Calculated properties

[RPBE//PBE0-D3(BJ)] gas-phase reaction BHCl2 → BCl2 + H (remark: not checked against measurements): reaction enthalpy at 298 K = 405.9 kJ/mol
[PW6B95-D3(BJ)//ωB97X-D3(BJ)] gas-phase protolysis WH2Cp2 + HCOOH → WH2(HCOO)Cp + CpH (remark: the same calculation in ωB97M-V missed its lab check on transition metals' reaction enthalpies): reaction enthalpy at 298 K = 149.9 kJ/mol
[r²SCAN-D4//ωB97X-D3(BJ)] gas-phase protolysis Si(CH3)3(N(CH3)2) + CH3OH → Si(CH3)2(N(CH3)2)(OCH3) + CH4: reaction enthalpy at 298 K = -123.5 kJ/mol
[PBE0-D3(BJ)] gas-phase reaction Zn(C2H5)(acac) → ZnH(acac) + C2H4, acac: acetylacetonate (remark: the same calculation in ωB97M-V missed its lab check): reaction enthalpy at 298 K = 110.9 kJ/mol, reaction entropy at 298 K and 1 bar = 143 J/(mol K)
[ωB97M-V//ωB97X-D3(BJ)] gas-phase reaction of IrH(CO)3 with SiH2Cl2 giving the oxidative-addition product IrH2(SiHCl2)(CO)3 (remark: this method missed its lab check on transition metals' reaction enthalpies): reaction enthalpy at 298 K = -141.5 kJ/mol, Gibbs energy of reaction at 100 °C and 1 bar = -74.0 kJ/mol, Gibbs energy of reaction at 200 °C and 1 bar = -55.3 kJ/mol, Gibbs energy of reaction at 300 °C and 1 bar = -36.6 kJ/mol, Gibbs energy of reaction at 400 °C and 1 bar = -18.0 kJ/mol
[ωB97M(2)//PBE0-D3(BJ)] the gas-phase reaction ZrCp(NMe2)3 + H2O → Zr(NMe2)3(OH) + CpH (remark: not checked against measurements): reaction enthalpy at 298 K = 33.3 kJ/mol
[ωB97M-V//PBE0-D3(BJ) in PySCF] gas-phase reaction Al(dmap)Cl2 → Al(CH3NCH2CH(CH3)O)Cl2 + CH3, dmap: 1-dimethylamino-2-propoxide (remark: not checked against measurements): reaction enthalpy at 298 K = 335.3 kJ/mol
[ωB97M-V//PBE0-D3(BJ)] gas-phase reaction Ga(NMe2)3 + H2S → Ga(NMe2)2(SH) + HNMe2 (remark: not checked against measurements): reaction enthalpy at 298 K = -55.5 kJ/mol, Gibbs energy of reaction at 298 K and 1 bar = -66 kJ/mol, Gibbs energy of reaction at 500 K and 1 bar = -74 kJ/mol, Gibbs energy of reaction at 700 K and 1 bar = -82 kJ/mol
[CCSD(T)//PBE0-D3(BJ)] gas-phase reaction Sb(NMe2)3 + NH3 → Sb(NH2)(NMe2)2 + HNMe2 (remark: not checked against measurements): reaction enthalpy at 298 K = 8.4 kJ/mol
[PBE0-D3(BJ)] gas-phase reaction SiH3(NEt2) → SiH(NEt2) + H2: reaction enthalpy at 298 K = 155.2 kJ/mol, reaction entropy at 298 K and 1 bar = 112 J/(mol K)
[PW6B95-D3(BJ)//ωB97X-D3(BJ)] gas-phase reaction of W(CO)5 with SiH4 giving the oxidative-addition product WH(SiH3)(CO)5 (remark: the same calculation in ωB97M-V missed its lab check on transition metals' reaction enthalpies; the bond is only partly broken in the product): reaction enthalpy at 298 K = -83.7 kJ/mol
[PBE0-D3(BJ)] the gas-phase reaction RuHI2 → RuI + HI (remark: not checked against measurements; spin-orbit coupling is treated only roughly): reaction enthalpy at 298 K = 215.3 kJ/mol, reaction entropy at 298 K and 1 bar = 123 J/(mol K)
[rev-vdW-DF2//PBE0-D3(BJ)] gas-phase reaction BH3 → BH2 + H (remark: not checked against measurements): reaction enthalpy at 298 K = 434.8 kJ/mol
[PBE0-D3(BJ)//ωB97X-D3(BJ)] the gas-phase protolysis RuCp2 + HI → RuCpI + CpH (remark: the same calculation in ωB97M-V missed its lab check on transition metals' reaction enthalpies): reaction enthalpy at 298 K = 170.2 kJ/mol
[optB88-vdW//PBE0-D3(BJ)] gas-phase reaction CF3CHCHC(CF3)O → CF2CHCHC(CF3)O + F (remark: not checked against measurements): reaction enthalpy at 298 K = 424.2 kJ/mol
[ωB97M(2)//PBE0-D3(BJ)] gas-phase reaction TiCpCl3 → TiCpCl2 + Cl (remark: not checked against measurements): reaction enthalpy at 298 K = 359.7 kJ/mol
[ωB97M-V//ωB97X-D3(BJ)] gas-phase reaction Ru(C2H5)Cp(CO) + Si(OH)(CH3)(OSiH3)2 → RuH(OSi(CH3)(OSiH3)2)(C2H5)Cp(CO), second reactant: a molecular model of a silanol beside a methyl; surface modeled: a low-k organosilicate (remark: not checked against measurements; a species has a lower, rearranged form): reaction enthalpy at 298 K = 22.5 kJ/mol, Gibbs energy of reaction at 100 °C and 1 bar = 104.9 kJ/mol, Gibbs energy of reaction at 200 °C and 1 bar = 127.4 kJ/mol, Gibbs energy of reaction at 300 °C and 1 bar = 149.9 kJ/mol, Gibbs energy of reaction at 400 °C and 1 bar = 172.3 kJ/mol
[CCSD(T)//PBE0-D3(BJ)] gas-phase reaction Zr(OEt)4 → ZrH(OEt)3 + MeCHO (remark: not checked against measurements): reaction enthalpy at 298 K = 230.8 kJ/mol
[r²SCAN+rVV10//PBE0-D3(BJ)] the gas-phase reaction Pt(CH3)3Cp → Pt(CH3)2 + cyclo[CH(CH3)CHCHCHCH] (remark: not checked against measurements): reaction enthalpy at 298 K = 153.7 kJ/mol
[PBE0-D3(BJ)] the gas-phase reaction AlH2(CH3) → AlH2 + CH3 (remark: not checked against measurements): reaction enthalpy at 298 K = 331.4 kJ/mol, reaction entropy at 298 K and 1 bar = 134 J/(mol K)
[ωB97M(2)//PBE0-D3(BJ)] the gas-phase reaction SiH3(OEt) → SiH3(OH) + C2H4 (remark: not checked against measurements): reaction enthalpy at 298 K = 59.5 kJ/mol
[r²SCAN-D4//PBE0-D3(BJ)] gas-phase reaction GaH2(CF3) → GaH + CHF3 (remark: not checked against measurements): reaction enthalpy at 298 K = 49.4 kJ/mol
[CCSD(T)//PBE0-D3(BJ)] gas-phase reaction MoCp2H2 + NH3 → MoCp2H(NH2) + H2 (remark: not checked against measurements): reaction enthalpy at 298 K = 75.5 kJ/mol
[rev-vdW-DF2//PBE0-D3(BJ)] gas-phase reaction CH3CH(CH3)NCHCHO → CH3CHCH2 + NHCHCHO (remark: not checked against measurements): reaction enthalpy at 298 K = 98.6 kJ/mol